compound & method & remark & formation energy (against HI(g), SiH4(g) and H2(g)) [eV] \\
\hline
SiHI$_{2}$ on Ni-terminated delta-Ni$_{2}$Si(100) (axes b < a < c) & RPBE//rev-vdW-DF2 & the same calculation in rev-vdW-DF2 missed its lab check; some starts fell apart, so it may be short-lived & -2.77 \\